* Nb2WO8 in No. 65: PET-OMat-S (machine-learned potential) (remark: doubtful: the cell and its end members may not have kept one structure) energy of mixing from W3O8 and Nb3O8 in the Cmmm structure -129.7 meV/atom